Within r2SCAN + T-matrix and Boltzmann transport, O on C's site in 4H-SiC (P63mc) (4H polytype, hexagonal (h) C site, neutral, O relaxed off the site, 1e20 defects/cm³, averaged over directions) (remark: this method missed its lab check; rough, as a distortion around the defect is nearly unstable) is found to have a κ_lat at 300 K with the defects modeled as pure mass disorder of 425 W m⁻¹ K⁻¹ and a LTC at 300 K with the defect modelled solely by changes in interatomic force constants of 116 W m⁻¹ K⁻¹.